Task: estimate the r²SCAN result for rhombohedral FeCo$_{4}$Ni$_{3}$ [R-3m].
Answer: ρ$_{calc}$ 9.02 g/cm³, E$_{compound}$ − E$_{competing}$ phases 48 meV/atom, cohesive energy 4.69 eV/atom and Fermi-level density of states 0.89 per eV per atom

Task: estimate the r²SCANh result for hexagonal ScNb$_{3}$O$_{6}$ [P6$_{3}$22].
Answer: static relative permittivity 14.3

Task: estimate the HSE06 result for MgAgAs-type LuPtSb.
Answer: theoretical minimum direct band gap 0.53 eV

Q: What does HSE06 give for tetragonal Cs$_{4}$VSe$_{4}$ [P-42$_{1}$c]?
A: The theoretical minimum direct band gap is 1.78 eV and the theoretical band gap with SOC is 1.76 eV.

Q: What does Boltzmann equation in PET-OMat, on a structure that the potential relaxed and DFT didn't give for TbCu3FeTi3O12 [R-3] (temperature: 300) (remark: without scattering by spins)?
A: The isotropic average of the lattice thermal conductivity κ$_{l}$ at 300 K from MLP-based BTE calculations is 3.01 W/m·K, the largest principal value of the lattice thermal conductivity tensor at 300 K (machine learning interatomic potential, phonon BTE) is 3.01 W/m·K, the lowest directional lattice thermal conductivity at 300 K from the Boltzmann transport equation with a machine-learning interatomic potential is 3.01 W/m·K, the lattice thermal conductivity anisotropy ratio κ$_{max}$/κ$_{min}$ at 300 K (BTE, machine-learned potential) is 1.00, the κ$_{L}$,avg (300 K, isotopically pure, BTE, MLIP) is 3.02 W/m·K and the κ$_{lat}$ (a axis, 300 K, MLIP-BTE) is 3.01 W/m·K.

Q: What does r²SCAN give for monoclinic Ti$_{4}$NbO$_{5}$ [C2/m]?
A: The ΔE$_{f}$ is -2.64 eV/atom.

Task: estimate the LDA result for Ti2V2W2Zn [I4/mmm].
Answer: ΔE$_{f}$ -0.10 eV/atom

Task: estimate the r²SCAN+rVV10 result for tetragonal ZrNb$_{2}$WO$_{4}$(AsO$_{4}$)$_{4}$ [P4].
Answer: magnetic moment per atom 0.00 μB/atom